Simulation summary

[DFT-PBE] Pt3PdGeSi3 (Pm, #6), lattice fixed to that of PdNi3GeSi3: mean distance to the closest neighbouring atom = 2.374 angstrom, Pt-site bond length averaged over the 10 nearest neighbours = 2.575 angstrom
[DFT-r2SCAN] Ag-Ga compound AgGa (Pm-3m, #221), lattice fixed to that of IrGa: mean distance to the closest neighbouring atom = 2.623 angstrom, Ag-site bond length averaged over the 8 nearest neighbours = 2.623 angstrom
[DFT-r2SCAN] ordered W0.5Mo0.5Se2, nanosheet, +3% in-plane biaxial strain: mean distance to the closest neighbouring atom = 2.553 angstrom, vertical height h between the lowest and highest atoms = 3.255 angstrom, minimum first-shell distance around Mo = 2.557 angstrom, maximum distance from Mo to its first-shell neighbors = 2.565 angstrom
[DFT-PBE] lutetium gallium germanide (LuGaGe) (P-6m2, #187), lattice fixed to that of NdGaGe: mean distance to the closest neighbouring atom = 2.735 angstrom, Lu-site bond length averaged over the 12 nearest neighbours = 3.285 angstrom